Simulation summary

Nb$_2$MgO$_5$ in Cmcm / r2SCAN meta-GGA / bulk modulus: 165 GPa
Mn$_2$Hf in P6$_3$/mmc / r2SCAN meta-GGA / bulk modulus: 93 GPa
Zr$_2$Sc$_5$Pb$_2$N$_6$ in P6$_3$/mmc / r2SCAN+rVV10 / bulk modulus: 132 GPa
Mn2CoAlC in P4/mmm / r2SCAN meta-GGA / bulk modulus: 138 GPa
PdLa$_8$Ge$_5$ in I$\bar{4}$ / r2SCAN meta-GGA / bulk modulus: 51 GPa
Be$_3$Rh$_4$ in I4/mmm / DFT-LDA / bulk modulus: 256 GPa
KGe$_4$Nb$_{16}$Te$_{16}$ in P4/m / r2SCAN+rVV10 / bulk modulus: 27 GPa
ZnCdPBr in Pna2$_1$ / r2SCAN meta-GGA / bulk modulus: 35 GPa
Ni3Ga2Al in P-3m1 / r2SCAN meta-GGA / bulk modulus: 178 GPa
Ni2Th7O12 in I4/mmm / r2SCAN meta-GGA / bulk modulus: 174 GPa
Pd$_4$Lu$_3$Er$_4$ in I4/mmm / r2SCAN meta-GGA / bulk modulus: 73 GPa
C14 Ru$_2$Y / r2SCAN meta-GGA / bulk modulus: 177 GPa
bismuth arsenate (BiAsO$_4$) in I4$_1$/amd / r2SCAN meta-GGA / bulk modulus: 122 GPa
GdIn₆GaSe₂₀ in P2₁ / r2SCAN+rVV10 / bulk modulus: 17 GPa
V$_3$ZnO$_8$ in C2/m / r2SCAN+U / bulk modulus: 119 GPa
ordered NiGe$_{0.5}$Si$_{1.5}$ in R3m / r2SCAN meta-GGA / bulk modulus: 151 GPa
Sr$_{15}$GeO$_{16}$ in R3m / r2SCAN meta-GGA / bulk modulus: 84 GPa
Pt$_3$B in P6$_3$22 / r2SCAN meta-GGA / bulk modulus: 249 GPa
AlW$_2$Ti$_2$C$_3$ in R$\bar{3}$m / r2SCAN meta-GGA / bulk modulus: 253 GPa
Y$_3$KSi$_4$ in Pmmn / r2SCAN meta-GGA / bulk modulus: 48 GPa
Ni$_2$LiSi in Fm$\bar{3}$m / r2SCAN meta-GGA / bulk modulus: 166 GPa
Ga$_2$NiLa in Cmcm / r2SCAN meta-GGA / bulk modulus: 91 GPa
AlCoCaO$_4$ in Pnma / r2SCAN meta-GGA / bulk modulus: 208 GPa
LiB$_{24}$N$_{24}$ in P2/m / r2SCAN+D4 / bulk modulus: 143 GPa